{"formula": "gas-phase dissociative ionization e⁻ + GeMe2(OMe) → GeMe(OMe) + CH3⁺ + 2 e⁻", "xc": "r2SCAN-D4//ωB97X-D3(BJ)", "remark": "not checked against measurements", "thermochemical threshold energy at 0 K [eV]": 11.66}
{"formula": "gaseous TaO(OH)3⁺", "case": "doublet, cation of: trihydroxooxotantalum", "xc": "ωB97X-D3(BJ)", "shortest Ta-O distance (center to ligand) [Å]": 1.824, "longest Ta-O distance (center to ligand) [Å]": 1.911, "smallest O-Ta-O angle [degrees]": 105, "largest O-Ta-O angle [degrees]": 115}